Computed values

gaseous Fe(CO)3, name: tricarbonyliron / ωB97M-V//ωB97X-D3(BJ) / spin multiplicity of the ground state: 3
tungsten, substitutional Sn / DFT-r2SCAN (remark: the same calculation in PBEsol missed its lab check) / defect relaxation volume: 3.6 Å3 / rate of change of formation energy with (110) in-plane biaxial tensile strain: -86 meV/% / strain coefficient of the formation energy for uniaxial stress along [100], tension positive: -34 meV/%
third transition state in the aqueous cleavage of the In-O bond of [In(OH)3-OSi(OH)3]⁻ (a cluster model of a silicate of In) by HF with H3O⁺, 3 further explicit waters, etchant at 1 mol/L, its parts already together, a path on which the metal first binds the new group; at this point: In-O breaks / B3LYP-D4/C-PCM / indium–oxygen separation along the bond to the leaving group: 3.224 Å / magnitude of the imaginary frequency ν‡: 58 cm-1
gallium arsenide [No. 216], P_Ga at the As core of the 90° Shockley partial dislocation, Burgers vector 1/6⟨112⟩, line along ⟨110⟩, glide plane (111), core structure: glide set, with the double-period reconstruction, one defect per 16.0 Å of line / DFT-r2SCAN (remark: not checked against measurements) / ε(+2/+1) − E_VBM in the bulk: 0.45 eV / ε(+1/0) − E_VBM in the bulk: 0.73 eV
CHCHCHCH adsorbed on Si-terminated C54-TiSi2(111) / rev-vdW-DF2 / nearest surface Si distance from adsorbate C: 1.86 Å / nearest surface Ti distance from adsorbate C: 2.36 Å / d(C–H) in the adsorbate: 1.09 Å / longest carbon-carbon bond length in the adsorbate: 1.43 Å
Si–Si bond cleavage in the silicon cluster model Si(SiH3)2(OH)-SiH3 by HF2⁻ in the presence of NH4⁺ in aqueous solution, 3 extra explicit H2O, [preassociated etchant] = 1 M, associative mechanism / ωB97M-V/SMD//B3LYP-D4 (remark: this method missed its lab check) / gas-phase electronic energy component of the Gibbs free energy of activation at 25 °C: 57.7 kJ/mol / continuum solvation contribution to the Gibbs energy of activation at 25 °C: -20.6 kJ/mol / zero-point energy contribution to the Gibbs free energy of activation at 25 °C: 0.8 kJ/mol / thermal enthalpy part of the Gibbs energy barrier at 25 °C: 2.0 kJ/mol / entropic contribution (−TΔS‡) to the Gibbs free energy of activation at 25 °C: 47.5 kJ/mol
reaction 4 RuSi(s) + Si2H6(g) → 2 Ru2Si3(s) + 3 H2(g) / r2SCAN+rVV10//rev-vdW-DF2 (remark: not checked against measurements) / ZPE-uncorrected reaction energy (electronic energies only): -1.47 eV / free energy change of the reaction at 200 °C, 1 bar of each gas: -2.40 eV / free energy change of the reaction at 300 °C, 1 bar of each gas: -2.57 eV / free energy change of the reaction at 400 °C, 1 bar of each gas: -2.75 eV
dissociative electron attachment to gas-phase Mn(CO)5 producing Mn(CO)4⁻ and CO / r2SCAN-D4//ωB97X-D3(BJ) (remark: not checked against measurements) / thermodynamic threshold (T = 0 K): -0.46 eV
tetragonal (P42/nmc) Hf0.5Zr0.5O2 with Ga on 6.25% of the cation sites and compensating vacancies on 1.56% of the O sites, clamped to the polar phase's (001) plane at 0% biaxial strain, in its own lowest orientation, one quasi-random Hf15Zr15Ga2O63 cell / r2SCAN+rVV10 (remark: this method missed its lab check; the tetragonal cell is distorted, and is tetragonal only on average) / film energy relative to the polar orthorhombic phase (Pca2_1) film: 16.3 meV per formula unit
monoclinic hafnium oxide [No. 14], Si on the Hf site, charge +1, spin 1/2, about C1 symmetry, nucleus: O with 3 Hf at 2.07 to 2.19 Å and 1 O at 2.19 Å, with the most spin / DFT-HSE06 / PAW-sphere p spin population of the atom: 0.428 electrons
F on O's site in a stack of amorphous HfO2 between W(110) electrodes with 6.2 more O per nm², 1.6 Å from the electrode's outer plane at interface 1, at a site bonded to 1 Hf + 2 W, 8.8×10¹³ per cm² / LAK (remark: one site in one model) / number of electrons donated to the metal gate by the defect, Bader partitioning: 0.50 / Bader charge of the F atom: -0.81 e
Ti substituting for Sc at the Σ3 (112)[1-10] symmetric tilt grain boundary in L12 Al3Sc, substituting for Sc 3.4 Å from the boundary plane, one solute atom per 1.64 nm² / DFT-r2SCAN (remark: not checked against measurements) / bulk-to-segregation-site energy difference for the solute, substitutional in bulk Al3Sc as reference (negative = exothermic segregation): 0.01 eV